Computed values

SiO$_{2}$ on (110) silicon, Si dangling bond (backed by three Si, a centre of the Pb family) near the interface, 0.9 Å into the Si from interface 1, total charge 0, reaction: Si• + H2S → Si-SH + H by HSE06 (remark: one path at one site in one model; the bonds that change differ from those named; the released atom ends up bonded, not free; the products have a lower arrangement; not checked against measurements) → final-state energy on the reaction path, measured from the unreacted neutral dangling bond and isolated H$_{2}$S 0.68 eV